Computed values

PBEsol run on GaPRu2 (P4/mmm, no. 123), lattice fixed to that of Ru2AlP finished: bulk resistivity at room temperature = 5.6 μΩ-cm
r²SCAN run on Se2V (Pbca, no. 61), lattice fixed to that of HfSe2 finished: magnetic moment = 0.34 μ_B/atom
HSE06 run on ordered CaCd0.5Zn0.5O2 (I-42m, no. 121) finished: formation enthalpy = -2.03 eV per atom
r²SCAN run on CaLa2OPt (P4/mmm, no. 123) finished: out-of-plane (c-axis) ρλ product = 11.36 10⁻¹⁶ Ω m²
PET-OMat-S (machine-learned potential) run on NaPSe2 (R-3m, no. 166) finished: formation enthalpy = -0.36 eV per atom
rMS-RPBEl run on Ag2SrZn (R3m, no. 160) finished: density of states N(E) averaged over approximately E_F ± 0.2 eV = 0.426 states/eV per atom, average Fermi velocity = 7.936 10⁵ m/s
HSE06 run on tetragonal O3PbTi, uniaxial [110] strain of +1.5%, laterally clamped finished: calculated E_g = 3.00 eV
SOGGA run on ordered Cd0.2Mg0.4Zn0.4S0.4Te0.6 (Cm, no. 8) finished: CdZn4S2Te3–CdMg4S2Te3 mixing energy (Cm endmembers as reference) = 26.01 meV atom⁻¹